DFT results

[r²SCAN+rVV10//rev-vdW-DF2] reaction Ru(EtCp)(dmpd)* → Ru(cyclo[C(CHCH3)CHCHCHCH])(dmpd)* + H* on Ru(0001) precovered with 7.5 NH per nm², 1.59 nm² cell, dmpd: 2,4-dimethylpentadienyl (remark: the same calculation in rev-vdW-DF2 missed its lab check on clean surfaces' barriers; it binds differently on the clean surface): E_TS(covered) − E_TS(clean), both relative to the gas phase = 1.27 eV